Within r2SCAN on r2SCAN+rVV10 geometries, an O atom (in C10H14IrO4; bonded to C and Ir; one of 4 alike) of the adsorbed product of the step N-H* + Ir(acac)3 → N-Ir(acac)2* + Hacac on β-Si3N4(0001) with 6.0 NH2 and 6.0 NH per nm² (coverage 0.67 per nm²) (remark: the product may have lower forms; less sure, as electrons probably drifted into a level that the hole pulls down) is found to have a final-state partial charge on O from Bader analysis, including the charge of the core hole of -0.70 e and a core-hole-induced increase in the adsorbate's Bader electron count (overestimates CT) of 0.18.